Computed values

adsorbate-free Cu(100) surface, ordered monolayer of the carboxylic acid C19H38O2 (R-COOH → RCOO* + ½ H2, R = octadecyl), packing density 3.94 molecules/nm², 1 per supercell by optB88-vdW on rev-vdW-DF2 geometries (remark: not checked against measurements) → monolayer formation energy per molecule from the uncoated substrate and the vapor (negative values favorable) -3.16 eV